Q: What does HSE06 give for barium zincate (space group P3_121) (-2.4% biaxial strain parallel to (10-10), zero out-of-plane strain)?
A: The calculated minimum direct band gap is 4.182 eV, the E(ε) − E(0) is 13.67 meV per atom and the average in-plane normal stress (+ tensile, − compressive) is -5.402 GPa.